First-principles data

According to rev-vdW-DF2, BCl/Mo(110) has a shortest interfacial B–Mo bond, adsorbate B to surface Mo of 2.20 angstrom and an intra-adsorbate B–Cl bond length of 1.77 angstrom.